Computed values

Q: What does PBE0-D3(BJ) give for the gas-phase reaction Ir(allyl)(C2H4)2 → Ir(allyl)(C2H4) + C2H4?
A: The r_min(Ir–C), leaving ligand, reactant is 2.117 Å, the r_max(Ir–C), leaving ligand, reactant is 2.157 Å, the total Wiberg-Mayer bond order to the leaving ligand is 1.12, the Σq_Bader over the atoms of the leaving ligand, reactant state is -0.11 e and the D_e (frozen fragment geometries) is 265 kJ/mol.

Task: estimate the PBE0-D3(BJ) result for the gas-phase reaction Ir(C5Me5)(CO)2 → Ir(CO)2 + C5Me5.
Answer: r_min(Ir–C), leaving ligand, reactant 2.234 Å, r_max(Ir–C), leaving ligand, reactant 2.278 Å, total Wiberg-Mayer bond order to the leaving ligand 1.03, Σq_Bader over the atoms of the leaving ligand, reactant state -0.09 e and D_e (frozen fragment geometries) 510 kJ/mol